DFT results

formula & space group & method & result & expt. \\
\hline
BrCaCl3Sr & R3m, rhombohedral & GGA-PBE & density 3.018 g/cm³; mean distance to the nearest neighbour 2.985 Å; lattice constant a 4.864 Å; lattice constant c 25.29 Å; mean distance from Cl to its 4 nearest neighbours 3.007 Å; mean distance from Br to its 4 nearest neighbours 3.113 Å & - \\
Ge3Mg2SbY4 & Amm2, orthorhombic & GGA-PBEsol & density 5.474 g/cm³; mean distance to the nearest neighbour 2.779 Å; lattice constant a 4.238 Å; lattice constant b 10.28 Å; lattice constant c 10.36 Å; mean distance from Ge to its nearest neighbour 2.596 Å & - \\
Ga4CO4 & Cmc21 & GGA-PBEsol & density 4.803 g/cm³; mean distance to the nearest neighbour 1.879 Å; lattice constant a 5.965 Å; lattice constant b 8.787 Å; lattice constant c 9.365 Å; mean distance from Ga to its 4 nearest neighbours 1.907 Å & - \\
Mg4CdHgZn2S8 & Cm & GGA-PBEsol & density 3.718 g/cm³; mean distance to the nearest neighbour 2.393 Å; lattice constant a 13.75 Å; lattice constant b 7.946 Å; lattice constant c 7.942 Å; β of the conventional cell 124.8 ° & - \\
LiNbO3-type lithium tantalate & - & DFT-LDA & density 7.666 g/cm³; mean distance to the nearest neighbour 1.932 Å; lattice constant a 5.085 Å; lattice constant c 13.69 Å; mean distance from Ta to its 6 nearest neighbours 1.979 Å & density 7.45 g/cm³ (3m, single crystal), a = 5.153, c = 13.78 Å (rhombohedral perovskite) \\
BiO2SSc & Cmcm, orthorhombic & GGA-PBEsol & density 6.701 g/cm³; mean distance to the nearest neighbour 2.302 Å; lattice constant a 5.262 Å; lattice constant b 11.49 Å; lattice constant c 5.212 Å; mean distance from Bi to its 4 nearest neighbours 2.308 Å & - \\
In5AlAsNSb4 & Pm & r²SCAN & density 5.588 g/cm³; mean distance to the nearest neighbour 2.513 Å; lattice constant a 7.564 Å; lattice constant b 4.335 Å; lattice constant c 10.67 Å; β of the conventional cell 90.47 ° & - \\
Ge5Pb2Si3 & Imm2, orthorhombic & r²SCAN & density 5.766 g/cm³; mean distance to the nearest neighbour 2.465 Å; lattice constant a 4.103 Å; lattice constant b 20.57 Å; lattice constant c 5.883 Å; mean distance from Pb to its 4 nearest neighbours 2.690 Å & - \\
Nb-Au compound Nb3Au & Fm-3m, cubic & GGA-PBE & density 11.00 g/cm³; mean distance to the nearest neighbour 2.857 Å; lattice constant a 6.598 Å; mean distance from Nb to its 8 nearest neighbours 2.857 Å; mean distance from Au to its 8 nearest neighbours 2.857 Å & - \\
AlAsIn3P2Sb & Pm, monoclinic & r²SCAN & density 4.813 g/cm³; mean distance to the nearest neighbour 2.539 Å; lattice constant a 7.340 Å; lattice constant b 4.238 Å; lattice constant c 7.403 Å; β of the conventional cell 109.3 ° & - \\
EuGe3SiSr & Imm2, orthorhombic & GGA-PBEsol & density 5.867 g/cm³; mean distance to the nearest neighbour 2.662 Å; lattice constant a 4.365 Å; lattice constant b 4.468 Å; lattice constant c 14.09 Å; mean distance from Ge to its 3 nearest neighbours 2.466 Å & - \\
SnPb3Se4 & Pm-3m & GGA-PBEsol & density 7.884 g/cm³; mean distance to the nearest neighbour 3.030 Å; lattice constant a 6.059 Å; mean distance from Pb to its 6 nearest neighbours 3.030 Å; mean distance from Sn to its 6 nearest neighbours 3.030 Å & - \\